First-principles data

Compound, Symmetry, Case, Method, Remark, Result
β-silicon nitride, -, "N-site vacancy neighboring antisite Si on the N sublattice, charge -1, spin 1/2, on the N site with 3 Si at a mean 1.74 Å and the N site with 3 Si at a mean 1.74 Å, about C1 symmetry, nucleus: N with 3 Si at 1.71 to 1.76 Å, 1.76 Å from the atom with the most spin", DD-PBE0 on HSE06 geometries, this charge is never the stable one, isotropic hyperfine parameter A_iso of ¹⁴N 5.79 MHz; dipolar hyperfine coupling T of ¹⁴N (A∥ = A_iso + 2T) 1.14 MHz; e²Qq/h (¹⁴N) -2.55 MHz; net unpaired spin inside the atomic Voronoi polyhedron 0.023 electrons
wurtzite gallium nitride, -, "substitutional Li on the Ga site, charge 0, spin 1, about Cs symmetry, nucleus: N with 3 Ga at 1.95 Å and 1 Li at 2.33 Å, with the most spin, mean of 2 alike", r²SCAN on HSE06 geometries, in a test radical the isotropic part was over 25% off the all-electron value, isotropic hyperfine parameter A_iso of ¹⁴N 22.0 MHz; dipolar hyperfine coupling T of ¹⁴N (A∥ = A_iso + 2T) 15.2 MHz
wurtzite AlN, P63mc, "P on N's site, charge +1, spin 1/2, about C3v symmetry, nucleus: N with 4 Al at 1.85 to 1.91 Å, 3.11 Å from the atom with the most spin, mean of 3 alike", DFT-HSE06, -, isotropic hyperfine parameter A_iso of ¹⁴N 6.76 MHz; dipolar hyperfine coupling T of ¹⁴N (A∥ = A_iso + 2T) 3.58 MHz; e²Qq/h (¹⁴N) -0.23 MHz; η 0.77; net unpaired spin inside the atomic Voronoi polyhedron 0.066 electrons; spin-up minus spin-down s occupation in the atom's PAW sphere 0.003 electrons
disilicon dinitride oxide, Cmc2₁, "O-site vacancy, charge -1, spin 1/2, about C1 symmetry, nucleus: N with 3 Si at 1.71 to 1.83 Å, 3.52 Å from the atom with the most spin", DFT-HSE06, -, isotropic hyperfine parameter A_iso of ¹⁴N 31.4 MHz; dipolar hyperfine coupling T of ¹⁴N (A∥ = A_iso + 2T) 1.35 MHz; e²Qq/h (¹⁴N) -2.26 MHz; η 0.23; net unpaired spin inside the atomic Voronoi polyhedron 0.043 electrons; spin-up minus spin-down s occupation in the atom's PAW sphere 0.010 electrons